## YPd2P2 in P4/nmm, No. 129
DFT (LDA) results
DOS within ~0.2 eV of EF: 0.289 states/eV per atom

## TaW2S6 in Cm, No. 8
DFT (LDA) results
remark: doubtful: it includes the strain energy of another functional's geometry
E_f: -1.1 eV atom⁻¹

## C2N2Te3 in Pnma, No. 62
rVV10 results
V/N: 25 Å³/atom

## Hf3ZrC2S2 in P-6m2, P-6m2 order with 20% unlike pairs
PET-OMat-S (machine-learned potential) results
transverse sound velocity vt of the polycrystalline aggregate: 3.502 km/s
θD from elastic constants: 465.8 K

## Mo2O2ICl7 in P1, No. 1
DFT (LDA) results
remark: doubtful
reciprocal of the direction-averaged inverse hole effective mass: 2.445 mₑ

## RbAu3S2 in C2/m, No. 12
WC results
remark: doubtful: it includes the strain energy of another functional's geometry
E_f: -0.3 eV atom⁻¹

## CsPdO6Br in P312, No. 149, keeping the CsPdO6I lattice
SevenNet-l3i5 (machine-learned potential) results
G_Hill: 15.77 GPa
Hill-averaged Young's modulus: 41.22 GPa
elastic stiffness c11: 106.0 GPa
elastic stiffness c12: 51.53 GPa
elastic stiffness c13: 10.29 GPa
elastic stiffness c33: 33.77 GPa

## Ba4PdCuZn2 in P-6m2, No. 187
optB88-vdW results
DOS within ~0.2 eV of EF: 0.907 states/eV per atom